## AgCo3NiO8 (#12)
r2SCAN+U results
maximum atomic magnetic moment μ_max: 1.09 μB
saturation magnetisation μ_0M_s: 0.00 T
min(E_non-FM) − EFM: -18 meV per magnetic atom

## Ba2MoNpO6 (#87)
r2SCAN+U results
maximum atomic magnetic moment μ_max: 1.77 μB
saturation magnetisation μ_0M_s: 0.00 T
min(E_non-FM) − EFM: -9 meV per magnetic atom

## As2Ba2Sc (#72)
r²SCAN results
maximum atomic magnetic moment μ_max: 0.29 μB
saturation magnetisation μ_0M_s: 0.00 T
absolute DOS spin polarization at EF: 0.00 %
min(E_non-FM) − EFM: -9 meV per magnetic atom

## AuPd5 (#65)
r2SCAN+rVV10 results
remark: the magnetic order is undecided
maximum atomic magnetic moment μ_max: 0.26 μB
saturation magnetisation μ_0M_s: 0.16 T
absolute DOS spin polarization at EF: 37 %
min(E_non-FM) − EFM: 2 meV per magnetic atom

## BaO6TeV (#163)
r²SCAN results
maximum atomic magnetic moment μ_max: 0.77 μB
saturation magnetisation μ_0M_s: 0.00 T
min(E_non-FM) − EFM: -10 meV per magnetic atom

## ordered GdI0.5Cl2.5 (#38)
r²SCAN results
remark: the magnetic order is undecided
maximum atomic magnetic moment μ_max: 6.98 μB
saturation magnetisation μ_0M_s: 0.71 T
min(E_non-FM) − EFM: 0.0 meV per magnetic atom

## Co8Si (#139)
r²SCAN results
maximum atomic magnetic moment μ_max: 1.85 μB
saturation magnetisation μ_0M_s: 1.65 T
absolute DOS spin polarization at EF: 50 %
min(E_non-FM) − EFM: 130 meV per magnetic atom

## MgNSc2 (#194)
r²SCAN results
maximum atomic magnetic moment μ_max: 0.18 μB
saturation magnetisation μ_0M_s: 0.00 T
absolute DOS spin polarization at EF: 0.00 %
min(E_non-FM) − EFM: -5 meV per magnetic atom

## Zn2Cr5(PO4)6 (P-1)
r2SCAN+U results
maximum atomic magnetic moment μ_max: 3.12 μB
saturation magnetisation μ_0M_s: 0.00 T
min(E_non-FM) − EFM: -8 meV per magnetic atom

## AcCrO4Sr (#107)
r²SCAN results
maximum atomic magnetic moment μ_max: 2.31 μB
saturation magnetisation μ_0M_s: 0.00 T
min(E_non-FM) − EFM: -91 meV per magnetic atom

## SrFeSbO5 (Pbam)
r2SCAN+U results
maximum atomic magnetic moment μ_max: 3.91 μB
saturation magnetisation μ_0M_s: 0.00 T
min(E_non-FM) − EFM: -5 meV per magnetic atom

## hollandite Ir4KO8 (#87)
r²SCAN results
remark: the magnetic order is undecided
maximum atomic magnetic moment μ_max: 0.34 μB
saturation magnetisation μ_0M_s: 0.22 T
absolute DOS spin polarization at EF: 72 %
min(E_non-FM) − EFM: 1 meV per magnetic atom

## BaCo2O7Si2 (#15)
r2SCAN+U results
maximum atomic magnetic moment μ_max: 2.56 μB
saturation magnetisation μ_0M_s: 0.00 T
min(E_non-FM) − EFM: -6 meV per magnetic atom

## Ge2Mn3Ni7 (#139)
r²SCAN results
maximum atomic magnetic moment μ_max: 3.63 μB
saturation magnetisation μ_0M_s: 1.22 T
absolute DOS spin polarization at EF: 29 %
min(E_non-FM) − EFM: 17 meV per magnetic atom

## HfNbO4 (#109)
r²SCAN results
maximum atomic magnetic moment μ_max: 0.46 μB
saturation magnetisation μ_0M_s: 0.00 T

## Al2O5V (#63)
r2SCAN+U results
remark: the magnetic order is undecided
maximum atomic magnetic moment μ_max: 0.79 μB
saturation magnetisation μ_0M_s: 0.15 T
min(E_non-FM) − EFM: 0.0 meV per magnetic atom

## La2GaSi (P21/m)
r²SCAN results
remark: the magnetic order is undecided
maximum atomic magnetic moment μ_max: 0.07 μB
saturation magnetisation μ_0M_s: 0.00 T
absolute DOS spin polarization at EF: 5 %
min(E_non-FM) − EFM: -1 meV per magnetic atom

## F8Li2Ni3 (#212)
r2SCAN+U results
remark: the magnetic order is undecided
maximum atomic magnetic moment μ_max: 1.74 μB
saturation magnetisation μ_0M_s: 0.48 T
min(E_non-FM) − EFM: 0.0 meV per magnetic atom

## Fe2O6W (#60)
r2SCAN+U results
maximum atomic magnetic moment μ_max: 3.96 μB
saturation magnetisation μ_0M_s: 0.00 T
min(E_non-FM) − EFM: -97 meV per magnetic atom

## Co3Cr (#187)
OFR2 results
maximum atomic magnetic moment μ_max: 1.62 μB
saturation magnetisation μ_0M_s: 0.78 T
absolute DOS spin polarization at EF: 18 %
min(E_non-FM) − EFM: 69 meV per magnetic atom

## MgMo2O4 (#227)
r2SCAN+U results
maximum atomic magnetic moment μ_max: 1.75 μB
saturation magnetisation μ_0M_s: 0.00 T
min(E_non-FM) − EFM: -217 meV per magnetic atom

## iron(II) niobate (#60)
r²SCAN results
remark: the magnetic order is undecided
maximum atomic magnetic moment μ_max: 3.43 μB
saturation magnetisation μ_0M_s: 0.45 T
min(E_non-FM) − EFM: 0.0 meV per magnetic atom
expt.: ordered moment = 3.87 μB (for Fe, 4.2 K)

## Mn2Pt5Zn (#123)
r²SCAN results
maximum atomic magnetic moment μ_max: 4.13 μB
saturation magnetisation μ_0M_s: 0.91 T
absolute DOS spin polarization at EF: 5 %
min(E_non-FM) − EFM: 23 meV per magnetic atom

## C2UZr (#166)
r²SCAN results
maximum atomic magnetic moment μ_max: 0.84 μB
saturation magnetisation μ_0M_s: 0.00 T
absolute DOS spin polarization at EF: 0.00 %
min(E_non-FM) − EFM: -21 meV per magnetic atom

## Fe5Zn4 (#139)
r²SCAN results
maximum atomic magnetic moment μ_max: 2.80 μB
saturation magnetisation μ_0M_s: 1.34 T
absolute DOS spin polarization at EF: 42 %
min(E_non-FM) − EFM: 98 meV per magnetic atom

## η-CCo2W4
r²SCAN results
maximum atomic magnetic moment μ_max: 0.97 μB
saturation magnetisation μ_0M_s: 0.24 T
absolute DOS spin polarization at EF: 35 %
min(E_non-FM) − EFM: 11 meV per magnetic atom

## CrF6In3 (#148)
r²SCAN results
remark: the magnetic order is undecided
maximum atomic magnetic moment μ_max: 2.42 μB
saturation magnetisation μ_0M_s: 0.21 T
min(E_non-FM) − EFM: 0.0 meV per magnetic atom

## CoFeMg (#74)
r²SCAN results
maximum atomic magnetic moment μ_max: 2.82 μB
saturation magnetisation μ_0M_s: 1.17 T
absolute DOS spin polarization at EF: 45 %
min(E_non-FM) − EFM: 124 meV per magnetic atom

## Ca4MnO5 (#12)
r2SCAN+U results
maximum atomic magnetic moment μ_max: 4.35 μB
saturation magnetisation μ_0M_s: 0.00 T
min(E_non-FM) − EFM: -2 meV per magnetic atom

## fresnoite-type O8Rb2V3
r2SCAN+U results
remark: the magnetic order is undecided
maximum atomic magnetic moment μ_max: 0.66 μB
saturation magnetisation μ_0M_s: 0.05 T
min(E_non-FM) − EFM: 0.0 meV per magnetic atom

## Ni2O6SbTl (#146)
r2SCAN+U results
maximum atomic magnetic moment μ_max: 1.69 μB
saturation magnetisation μ_0M_s: 0.00 T
min(E_non-FM) − EFM: -31 meV per magnetic atom

## MnS6Ti2 (#12)
r²SCAN results
remark: the magnetic order is undecided
maximum atomic magnetic moment μ_max: 2.95 μB
saturation magnetisation μ_0M_s: 0.00 T
min(E_non-FM) − EFM: -1 meV per magnetic atom